DFT results

compound & symmetry & system & theory & formation energy [eV atom⁻¹] \\
\hline
monoclinic Li₅S₁₀Ta₃ & C2/m & no spin & r2SCAN meta-GGA & -1.26 \\
cubic CoPdZn₂ & Fm3̄m & - & DFT (PBEsol) & -0.24 \\
monoclinic K₉O₉Rh₂ & C2/m & - & r2SCAN meta-GGA & -1.27 \\
Ba2CoO4 & P21/c & - & r²SCAN+U & -2.26 \\
orthorhombic MgMn₄Se₅ & Cmcm & - & r²SCAN+rVV10 & -1.02 \\
hexagonal AlPt₂Ta & P6₃/mmc & - & DFT (PBE) & -0.77 \\
tetragonal Mn₄Se₂Si & I4/mmm & - & r2SCAN meta-GGA & -0.56 \\
Sr2Cu2O5 & Pmma & - & DFT (PBEsol) & -1.61 \\
monoclinic BaO₄Sb₂ & C2/c & - & r2SCAN meta-GGA & -1.91 \\
tetragonal Pd₂Ti & I4/mmm & - & r2SCAN meta-GGA & -0.65 \\
NaBC5 & Pm & - & r2SCAN meta-GGA & -0.10 \\
cubic perovskite KMnF3 & Pm-3m & - & DFT (PBE) & -2.56 \\
monoclinic AsCd₂Cl₂ & P2₁/c & - & r2SCAN meta-GGA & -0.90 \\
triclinic AsFeTl & P1̄ & - & r2SCAN meta-GGA & -0.08 \\
monoclinic FeMnP₄ & P2/m & - & DFT (PBE) & -0.51 \\
orthorhombic FeO₂ & Fddd & - & r²SCAN+U & -1.13 \\
cubic F₃InNi & Pm3̄m & - & r²SCAN+U & -2.06 \\
tetragonal RbTe₄Tl₃ & I422 & - & r²SCAN+rVV10 & -0.47 \\
hexagonal BaO₆Ta₂ & P6₃/mcm & - & r2SCAN meta-GGA & -3.27 \\
double perovskite O₆Sr₂TaY & - & - & HSE06 hybrid DFT & -3.29 \\
hexagonal CuLaPb & P6₃/mmc & - & r2SCAN meta-GGA & -0.53 \\
Al3SbSe4 & C2/m & - & r²SCAN+rVV10 & -0.82 \\
monoclinic Br₃CrTeV & Pm & - & r²SCAN+U+rVV10 & -0.87 \\
hexagonal B₆HfMo₂ & P6/mmm & - & DFT (PBE) & -0.54 \\